Within vdW-DF-cx, the (100) surface of PdAu4Ag3 (I4/mmm) (10.1 Å film) is found to have an average DOS within approximately ±0.2 eV of the Fermi level of 0.254 states/eV per atom.